First-principles data

hydroxylated m-ZrO2(-111) surface (4.5 bridging OH/nm²), reaction O-H* + HfCp(NMe2)3 → O-Hf(C5H5)(NMe2)2* + HNMe2 (HfCp(NMe2)3 = (cyclopentadienyl)tris(dimethylamido)hafnium), cell footprint 1.33 nm² | HSE06-D3(BJ)//r2SCAN+rVV10 (remark: r2SCAN+rVV10 missed its lab check on barriers) | transition-state energy (relative to the separated reactants) -1.52 eV
clean (110) facet of Mo, tricarbonyl(cycloheptatriene)molybdenum adsorbed on a full inhibitor layer of butanethiol (bound by BuSH → C4H9S* + ½ H2; 5.9 per nm²), less one molecule per cell,, cell footprint 1.54 nm² | transition-state theory on r2SCAN+rVV10 (remark: not checked against measurements; with estimated vibrations) | Arrhenius activation energy of molecular desorption (250 °C) 0.52 eV | log10 of the prefactor of molecular desorption in s⁻¹ (250 °C) 17.9 | log10 of the rate constant of molecular desorption in s⁻¹ (150 °C) 11.7 | log10 of the rate constant of molecular desorption in s⁻¹ (250 °C) 12.9